Simulation summary

single Sn adatom at a close-packed step on vicinal Ag(100) by transition-state theory on r2SCAN+rVV10 (remark: this method missed its lab check on barriers) => single-path rate of adatom descent at the step via the hopping mechanism at 25 °C 6.5e-05 s⁻¹, single-path rate of adatom descent at the step via the hopping mechanism at 100 °C 0.14 s⁻¹, single-path rate of adatom descent at the step via the hopping mechanism at 250 °C 830 s⁻¹, single-path rate of adatom descent at the step via the hopping mechanism at 400 °C 100000 s⁻¹